Computed values

Calculations on the CsRbOsO4(100) surface (space group #82) (16.6 Å thin film) with mBEEF yield an ionisation energy of 4.44 eV.
With DFT (r2SCAN), we obtain for the Ga2S2Te(010) surface (space group #9) (6.9 Å thin film) an ionisation energy of 5.70 eV.